Calculated properties

* (0001) InSnBi surface in P63/mmc, #194: r2SCAN+rVV10 workfunction 4.15 eV
* (010) Hf2O surface in Pnnm, #58: r2SCAN workfunction 3.92 eV
* (201) Ta2NbB2 surface in Cmmm, #65: r2SCAN workfunction 4.46 eV
* (100) Sr2HfTaO6 surface in P21/c, #14: r2SCAN+rVV10 workfunction 3.00 eV
* (0001) NaPd3Tl4Pb surface in P6/mmm, #191: r2SCAN workfunction 3.37 eV
* TaMo3 in P4/mmm, (103) surface: r2SCAN workfunction 4.28 eV
* (011) CsCuHfTe3 surface in Cmcm, #63: r2SCAN+rVV10 workfunction 4.23 eV
* (210) AgGa3 surface in Pm-3m, #221: r2SCAN workfunction 4.25 eV